Calculated properties

We ran ωB97M-V/SMD//B3LYP-D4 with no outer waters and a literature proton hydration energy on the aqueous half-reaction [Cu(C₆H₅O₃)(H₂O)₄]⁺ + e⁻ → [Cu(C₆H₅O₃)(H₂O)] + 3 H₂O (ligand, in any protonation state: maltolate) (remark: this method missed its lab check; the method's mean absolute error on like measurements is 0.49 V) and found that its standard half-cell reduction potential versus SHE is 0.29 V.